formula & space group & case & method & remark & result \\
\hline
ordered Ga0.5In0.5As0.5Sb0.5 & P3m1, no. 156 & -0.75% biaxial strain in the (0001) plane & GGA-PBE & - & ΔE vs. the undeformed cell 1.063 meV per atom; direction-averaged in-plane stress σip (positive for tension) -0.769 GPa \\
Cs2LiInCl6 & R-3m & -1.6% biaxial strain in the (0001) plane & PET-OMAD-S+D3(BJ) (machine-learned potential) & - & ΔE vs. the undeformed cell 2.194 meV per atom; direction-averaged in-plane stress σip (positive for tension) -0.890 GPa \\
ordered InTe0.5S0.5 & Fmmm, no. 69 & +3% biaxial strain in the (010) plane, other dimensions held & GGA-PBEsol & - & ΔE vs. the undeformed cell 9.937 meV per atom; direction-averaged in-plane stress σip (positive for tension) 1.862 GPa \\
ordered Ge0.5Sn0.5O2 & Cmmm, no. 65 & -1.5% uniaxial strain along [010] & GGA-PBEsol & - & ΔE vs. the undeformed cell 3.400 meV per atom; σ (uniaxial, tension positive) -6.367 GPa \\
TiSn2S6 & P-3m1, no. 164 & -1.2% biaxial strain in the (0001) plane & PBE+D3(BJ) & - & ΔE vs. the undeformed cell 3.304 meV per atom; direction-averaged in-plane stress σip (positive for tension) -2.005 GPa \\
IGZO (InGaZnO4) & R3m, no. 160 & +2.4% biaxial strain in the (0001) plane, other dimensions held & PET-MAD-S 1.6 (machine-learned potential) & - & ΔE vs. the undeformed cell 15.50 meV per atom; direction-averaged in-plane stress σip (positive for tension) 8.430 GPa \\
ordered Cd0.25Zn0.75Se0.75Te0.25 & Pmm2, no. 25 & +5.4% shear strain between [010] and [100] & Stillinger-Weber (force field) & - & ΔE vs. the undeformed cell 5.483 meV per atom; shearing stress 1.281 GPa \\
Ca3PCl3 perovskite & - & +3.6% shear strain between [110] and [001] & revTPSS & - & ΔE vs. the undeformed cell 2.256 meV per atom; shearing stress 0.767 GPa \\
SnSiO4 & P21 & -0.75% uniaxial strain along [001] & GGA-PBE & - & ΔE vs. the undeformed cell 0.098 meV per atom; σ (uniaxial, tension positive) -0.163 GPa \\
ordered CsCl0.6Br0.4 & Cmmm, no. 65 & +2% uniaxial strain along [010] & MACE-MPA-0 (machine-learned potential) & - & ΔE vs. the undeformed cell 0.601 meV per atom; σ (uniaxial, tension positive) 0.242 GPa \\
HfRhGe & P-62m, no. 189 & -2% biaxial strain in the (0001) plane & PET-OMat-S (machine-learned potential) & - & ΔE vs. the undeformed cell 8.775 meV per atom; direction-averaged in-plane stress σip (positive for tension) -4.176 GPa \\
hexagonal-diamond germanium & P6_3/mmc, no. 194 & +1% uniaxial strain along [11-20], other dimensions held & revPBE & - & ΔE vs. the undeformed cell 0.762 meV per atom; σ (uniaxial, tension positive) 1.052 GPa \\
ordered In0.8Ga0.2P & Imm2, no. 44 & +3% uniaxial strain along [001] & PET-OMat-S (machine-learned potential) & - & ΔE vs. the undeformed cell 4.366 meV per atom; σ (uniaxial, tension positive) 1.928 GPa \\
cubic Mn3Ga & Fm-3m, no. 225 & +0.5% biaxial strain in the (001) plane & SevenNet-l3i5 (machine-learned potential) & not the ground state & ΔE vs. the undeformed cell 0.132 meV per atom; direction-averaged in-plane stress σip (positive for tension) 0.353 GPa \\
L10 PtZn & - & -3.6% biaxial strain in the (001) plane & MACE-MPA-0 (machine-learned potential) & - & ΔE vs. the undeformed cell 29.60 meV per atom; direction-averaged in-plane stress σip (positive for tension) -9.391 GPa \\
tetragonal chromium monoboride & - & -1% uniaxial strain along [100] & CHGNet 0.3.0 (machine-learned potential) & - & ΔE vs. the undeformed cell 0.381 meV per atom; σ (uniaxial, tension positive) -1.332 GPa \\
ordered PtNiGe0.5Si1.5 & P4mm, no. 99 & -1% biaxial strain in the (001) plane & PET-OMat-S (machine-learned potential) & - & ΔE vs. the undeformed cell 1.701 meV per atom; direction-averaged in-plane stress σip (positive for tension) -1.992 GPa \\
SrPbTi2O6 & I-42m, no. 121 & +1% uniaxial strain along [001] & SevenNet-l3i5+D3(BJ) (machine-learned potential) & - & ΔE vs. the undeformed cell 0.860 meV per atom; σ (uniaxial, tension positive) 2.244 GPa \\
dhcp copper & - & +0.5% uniaxial strain along [11-20] & PET-OMat-S (machine-learned potential) & - & ΔE vs. the undeformed cell 0.120 meV per atom; σ (uniaxial, tension positive) 0.655 GPa \\
Ni3CuAl4 & R-3m, no. 166 & +2% biaxial strain in the (0001) plane, other dimensions held & SevenNet-l3i5 (machine-learned potential) & - & ΔE vs. the undeformed cell 10.55 meV per atom; direction-averaged in-plane stress σip (positive for tension) 6.544 GPa \\
YSc2AlN4 & C2/m, no. 12 & -1% biaxial strain in the (100) plane & GGA-PBE & - & ΔE vs. the undeformed cell 3.259 meV per atom; direction-averaged in-plane stress σip (positive for tension) -4.356 GPa \\
SiO2 & P6222 & -1% uniaxial strain along [0001] & PET-OMAD-S (machine-learned potential) & - & ΔE vs. the undeformed cell 0.409 meV per atom; σ (uniaxial, tension positive) -0.941 GPa \\
ordered Si0.5Ge0.5 & P2_1/m, no. 11 & -1.2% biaxial strain in the (001) plane & Tersoff (force field) & - & ΔE vs. the undeformed cell 3.744 meV per atom; direction-averaged in-plane stress σip (positive for tension) -2.384 GPa \\
CdGeI6 & - & 2D form, +1.6% biaxial strain in its plane & PET-OMAD-S (machine-learned potential) & - & ΔE vs. the undeformed cell 1.512 meV per atom; mean in-plane 2D stress (positive = tensile) 0.274 N/m \\